Simulation summary

r2SCAN+U predicts that CaFeO12P3Ti (R3c) (at a temperature of 300 K) has a percent 4-phonon contribution to τ⁻¹ of heat-carrying phonons of 16 and a tunnelling contribution as a percentage of thermal conductivity of 35.

r²SCAN gives CCa4N4 (Pnma) (at a temperature of 300 K) a percent 4-phonon contribution to τ⁻¹ of heat-carrying phonons of 14 and a tunnelling contribution as a percentage of thermal conductivity of 16.

r²SCAN predicts that lanthanum tetraphosphate (C2/c) (at a temperature of 300 K) has a percent 4-phonon contribution to τ⁻¹ of heat-carrying phonons of 6 and a tunnelling contribution as a percentage of thermal conductivity of 14.

r2SCAN+U gives KNiAl2(PO4)3·2H2O (C2/c) (at a temperature of 300 K) a percent 4-phonon contribution to τ⁻¹ of heat-carrying phonons of 18.

r²SCAN predicts that thallium dodecahydro-closo-dodecaborate (Fm-3) (at a temperature of 300 K) has a percent 4-phonon contribution to τ⁻¹ of heat-carrying phonons of 17 and a tunnelling contribution as a percentage of thermal conductivity of 24.

r²SCAN predicts that Th3P4-type trizirconium tetranitride (at a temperature of 300 K) has a percent 4-phonon contribution to τ⁻¹ of heat-carrying phonons of 4 and a tunnelling contribution as a percentage of thermal conductivity of 8.

r2SCAN+U predicts that FeS2O6 (P-1) (at 300 K) has a percent 4-phonon contribution to τ⁻¹ of heat-carrying phonons of 9 and a tunnelling contribution as a percentage of thermal conductivity of 10.

r²SCAN gives SrBi2Al2O7 (R32) (at 300 K) a percent 4-phonon contribution to τ⁻¹ of heat-carrying phonons of 12 and a tunnelling contribution as a percentage of thermal conductivity of 10.

r2SCAN+rVV10 gives CuC4N2H4Cl2 (C2/m) (at a temperature of 300 K) a percent 4-phonon contribution to τ⁻¹ of heat-carrying phonons of 19 and a tunnelling contribution as a percentage of thermal conductivity of 7.

r²SCAN gives lithium tetrahydroxyborate (Pbca) (at a temperature of 300 K) a percent 4-phonon contribution to τ⁻¹ of heat-carrying phonons of 10 and a tunnelling contribution as a percentage of thermal conductivity of 18.

r²SCAN gives kieserite-type MgSeO4·H2O (C2/c) (at a temperature of 300 K) a percent 4-phonon contribution to τ⁻¹ of heat-carrying phonons of 8 and a tunnelling contribution as a percentage of thermal conductivity of 9.

r²SCAN gives B6Ba2CaO12 (R-3c) (at a temperature of 300 K) a percent 4-phonon contribution to τ⁻¹ of heat-carrying phonons of 6 and a tunnelling contribution as a percentage of thermal conductivity of 11.